an orthorhombic Na₃AgO₂(110)/tetragonal CuGaSe₂(101) stack was studied in r2SCAN+rVV10 with HSE06 band edges, where its valence-band offset (Na₃AgO₂ minus CuGaSe₂) equals -0.690 eV and its conduction-band offset (Na₃AgO₂ minus CuGaSe₂) equals 0.241 eV.

Within DFT (r2SCAN), monoclinic C₃Nb₂Zr₂ (C2/m) is found to have a work of adhesion Wad on Ru(0001) (r2SCAN) of 3.45 J m⁻².

Within r2SCAN+rVV10, P-3m1 Pr2O2S(0001) on P63/mmc WSe2(0001) is found to have an interface separation energy of 0.355 J m⁻², a d_min (film–substrate) of 3.21 angstrom and an interfacial dipole energy of 0.0412 eV.

Within r2SCAN+rVV10, cubic FeSi(110) on chalcopyrite AgGaTe₂(110) is found to have an interface separation energy of 1.70 J m⁻², a d_min (film–substrate) of 2.39 angstrom and an interfacial dipole energy of 0.781 eV.

trigonal SrMg₂N₂(101̄1) on TiO₂(100) (P4₂/mnm) was studied in r2SCAN+rVV10, where its interface separation energy equals 0.810 J m⁻², its d_min (film–substrate) equals 2.09 angstrom and its interfacial dipole energy equals -2.10 eV.

Within r2SCAN+rVV10 with HSE06 band edges, HfNCl on WSi2N4 is found to have a conduction-band offset (HfNCl minus WSi₂N₄) of -1.19 eV.

orthorhombic RuAs₂(101) on cubic BaO(100) was studied in r2SCAN+rVV10, where its interface separation energy equals 0.888 J m⁻², its d_min (film–substrate) equals 1.89 angstrom and its interfacial dipole energy equals 3.14 eV.

Within DFT (r2SCAN), TiSi2-type Ge₂Ti is found to have a compression modulus of 122 GPa.

cubic TiN(100) on rhombohedral Bi₂Te₃(0001) was studied in r2SCAN+rVV10 (remark: this method failed a lab check: work of separation), where its interface separation energy equals 0.572 J m⁻².

the NiSi₂/GaAs(001) contact was studied in r2SCAN with HSE06 band edges (remark: this method failed a lab check: a barrier's change between two contacts on one III–V crystal; this method failed a lab check: a barrier's change between two nitrides or other such compounds on Si or Ge), where its electron barrier height equals 0.902 eV and its hole barrier height equals 0.324 eV.

Within r2SCAN+rVV10, rutile CoF₂(101) on hexagonal BaNiO₃(101̄0) is found to have an interface separation energy of 0.738 J m⁻², a d_min (film–substrate) of 2.12 angstrom and an interfacial dipole energy of 2.12 eV.

Within r2SCAN+rVV10, NiAs-type NiTe (P63/mmc) is found to have a magnetic moment of 0.00 μB per atom.

Within r2SCAN+rVV10 with HSE06 band edges, a hexagonal K₃P(0001)/orthorhombic AlInN₂(010) [wurtzite (10-10)] stack, fit 2 is found to have a valence-band offset (K₃P minus AlInN₂) of 1.62 eV and a conduction-band offset (K₃P minus AlInN₂) of -0.0173 eV.

Within HSE06 with spin–orbit coupling, GaP0.375Sb0.625/InP on InP(001) is found to have a conduction-band offset (InP minus GaP₀.₃₇₅Sb₀.₆₂₅) of -0.406 eV, a valence-band offset (GaP₀.₃₇₅Sb₀.₆₂₅ minus InP) of 0.811 eV, a computed bandgap of GaP₀.₃₇₅Sb₀.₆₂₅ of 0.979 eV and a computed bandgap of InP of 1.38 eV.

Within r2SCAN+rVV10, bcc Li(100) on cubic Ca₃SnO(100), fit 2 (remark: this method failed a lab check: work of separation) is found to have an interface separation energy of 1.17 J m⁻².

wolframite InTaO4 (P2/c) was studied in DFT (r2SCAN), where its density ρ equals 8.23 g cm⁻³, its signed distance to the hull of all other phases (positive above) equals -58 meV atom⁻¹ and its cohesion energy equals 6.25 eV per atom.

Within r2SCAN+rVV10 with HSE06 band edges, a fluorite-type PtIn₂(111)/rhombohedral Ba₂NF(0001) stack (remark: this method failed a lab check: a barrier's change between two metals on one substrate) is found to have an electron barrier height of 1.24 eV and a hole barrier height of 0.599 eV.

a tetragonal La₂O₂Te(102)/hexagonal Li₃P(101̄0) stack was studied in r2SCAN+rVV10 with HSE06 band edges, where its valence-band offset (La₂O₂Te minus Li₃P) equals -0.241 eV and its conduction-band offset (La₂O₂Te minus Li₃P) equals 1.09 eV.

Pm-3m Na3OCl(100) on Fd-3m Si(100), fit 2 was studied in r2SCAN+rVV10 with HSE06 band edges, where its valence-band offset (Na₃OCl minus Si) equals -2.76 eV and its conduction-band offset (Na₃OCl minus Si) equals -0.210 eV.

the ZrSiS/ML GaS junction was studied in r2SCAN+rVV10 with HSE06 band edges (remark: this method failed a lab check: a barrier's change between two contacts, against spectra), where its electron barrier height equals 1.26 eV and its hole barrier height equals 2.01 eV.

tetragonal TiAl₃(001) on cubic TaN(100) was studied in r2SCAN+rVV10, where its interface separation energy equals 3.04 J m⁻², its d_min (film–substrate) equals 2.00 angstrom and its contact potential difference V_CPD equals 1.18 eV.

Within r2SCAN+rVV10, AgMg(110) on Li-ended LiAlO2(101) (γ-LiAlO2 structure) (remark: this method failed a lab check: a work of adhesion's change between two substrates) is found to have a work of interfacial separation per unit area of 0.650 J m⁻², a min(W_sep, 2γ_metal) of 0.649 J m⁻² and a θc of 114 degrees.

Within r2SCAN+rVV10, cubic Gd₂O₃(110) on tetragonal Ga₂AsP(112) [zincblende (110)] is found to have an interface separation energy of 1.54 J m⁻², a d_min (film–substrate) of 1.89 angstrom and an interfacial dipole energy of -2.74 eV.

the Pd(111)/C-terminated W₂C(110) interface was studied in r2SCAN+rVV10, where its work of interfacial separation per unit area equals 3.62 J m⁻², its min(W_sep, 2γ_metal) equals 3.62 J m⁻² and its interface spacing equals 1.81 angstrom.

Within r2SCAN+rVV10 with HSE06 band edges, Ia-3 Mg3P2(110) on Fd-3m MgAl2O4(110) is found to have a valence-band offset (Mg₃P₂ minus MgAl₂O₄) of 3.48 eV and a conduction-band offset (Mg₃P₂ minus MgAl₂O₄) of -1.56 eV.

AlCo on amorphous SiO2 was studied in r2SCAN with HSE06 band edges (remark: a learned potential made the glass; doubtful), where its hole barrier height equals 5.14 eV.

Within r2SCAN with HSE06 band edges, PtGe on BP(001) (remark: this method failed a lab check: a barrier's change between two contacts on one III–V crystal; this method failed a lab check: a barrier's change between two nitrides or other such compounds on Si or Ge) is found to have an electron barrier height of 1.25 eV and a hole barrier height of 0.695 eV.

Within r2SCAN+rVV10, fluorite-type NiSi₂(110) on tetragonal WO₃(001) (remark: this method failed a lab check: work of separation) is found to have an interface separation energy of 1.17 J m⁻².

Within r2SCAN+rVV10 with HSE06 band edges, a cubic LaTe(100)/hexagonal MoSe₂(0001) stack (remark: this method failed a lab check: a barrier's change between two metals on one substrate) is found to have an electron barrier height of 0.423 eV and a hole barrier height of 0.978 eV.

Within r2SCAN+rVV10, P42/mnm RuO2(110) on Fm-3m Au(100), fit 2 is found to have an interface separation energy of 1.33 J m⁻², a d_min (film–substrate) of 2.16 angstrom and a contact potential difference V_CPD of 0.376 eV.

Within r2SCAN+rVV10, cubic CdTe(100) on L-Mg₂NF(001) is found to have an interface separation energy of 0.613 J m⁻², a d_min (film–substrate) of 2.28 angstrom and an interfacial dipole energy of 1.18 eV.

Within r2SCAN+rVV10, cubic Mo₃Ge(100) on cubic MgAu(100) is found to have an interface separation energy of 2.86 J m⁻², a d_min (film–substrate) of 2.57 angstrom and a contact potential difference V_CPD of -0.725 eV.